Q: What does PBEsol give for a 4-atom Cu cluster on TiN(111) terminated by a complete NH layer at the positions of the next N layer (minimum-energy configuration found, non-reacted with the surface) (remark: the same calculation in r2SCAN+rVV10 missed its lab check; an idealized termination)?
A: The energy released per atom when isolated adatoms aggregate into the cluster (positive if exothermic) is 0.14 eV, the adatom detachment energy (one atom, final state an isolated adatom) is 0.16 eV, the excess energy per atom relative to the bulk metal is 1.57 eV, the mean adsorption energy per atom relative to free atoms (positive = exothermic) is 2.50 eV and the energy to split into supported clusters of 2 and 2 atoms is 0.41 eV.

Q: What does HSE06+D3(BJ)//r²SCAN+rVV10 give for a 4-atom In cluster on bare GaN(10-10) (lowest form found, unreacted with the surface) (remark: the same calculation in r2SCAN+rVV10 missed its lab check; the program warned about an electronic state)?
A: The energy released per atom when isolated adatoms aggregate into the cluster (positive if exothermic) is 0.37 eV.

Task: estimate the rev-vdW-DF2 result for a 3-atom Cu cluster on Si(100)-(2×1), with one H on each dimer atom (lowest form found, unreacted with the surface) (remark: the same calculation in r2SCAN+rVV10 missed its lab check; an atom lies within the surface; includes the cost of raising sunken adatoms to the surface; rests on an intact structure that is metastable against reacting with the surface; the flat form isn't level).
Answer: energy released per atom when isolated adatoms aggregate into the cluster (positive if exothermic) 0.44 eV and adatom detachment energy (one atom, final state an isolated adatom) 0.52 eV

Task: estimate the RPBE result for a 5-atom Au cluster on Ru(0001), with a full layer of H in fcc hollows (minimum-energy configuration found, non-reacted with the surface) (remark: the same calculation in r2SCAN+rVV10 missed its lab check; rests on an intact structure that is metastable against reacting with the surface).
Answer: energy released per atom when isolated adatoms aggregate into the cluster (positive if exothermic) 0.52 eV, adatom detachment energy (one atom, final state an isolated adatom) 0.33 eV, excess energy per atom relative to the bulk metal 0.66 eV, mean adsorption energy per atom relative to free atoms (positive = exothermic) 1.79 eV and energy to split into supported clusters of 3 and 2 atoms 0.30 eV

Task: estimate the HSE06+D3(BJ)//r²SCAN+rVV10 result for Ru_6 on clean monoclinic HfO2(-111) (minimum-energy configuration found, non-reacted with the surface) (remark: the same calculation in r2SCAN+rVV10 missed its lab check; rests on an intact structure that is metastable against reacting with the surface; the program warned about an electronic state).
Answer: energy released per atom when isolated adatoms aggregate into the cluster (positive if exothermic) 1.41 eV

Task: estimate the RPBE result for a 3-atom Au cluster on Rh(111) (lowest form found, unreacted with the surface) (remark: the same calculation in r2SCAN+rVV10 missed its lab check).
Answer: energy released per atom when isolated adatoms aggregate into the cluster (positive if exothermic) 0.09 eV, adatom detachment energy (one atom, final state an isolated adatom) 0.20 eV, excess energy per atom relative to the bulk metal -0.08 eV and mean adsorption energy per atom relative to free atoms (positive = exothermic) 2.53 eV

Q: What does r²SCAN+rVV10 give for Rh_2 supported on single-layer h-BN (minimum-energy configuration found, non-reacted with the surface) (remark: this method missed its lab check)?
A: The energy released per atom when isolated adatoms aggregate into the cluster (positive if exothermic) is 0.87 eV, the adatom detachment energy (one atom, final state an isolated adatom) is 1.73 eV, the excess energy per atom relative to the bulk metal is 3.92 eV and the mean adsorption energy per atom relative to free atoms (positive = exothermic) is 1.87 eV.

Q: What does r²SCAN+rVV10 give for Al_3 cluster on uncovered β-Si3N4(0001) (minimum-energy configuration found, non-reacted with the surface) (remark: this method missed its lab check; the program warned about an electronic state; the surface is metastable, as it has a lower form)?
A: The energy released per atom when isolated adatoms aggregate into the cluster (positive if exothermic) is -0.46 eV and the adatom detachment energy (one atom, final state an isolated adatom) is 0.20 eV.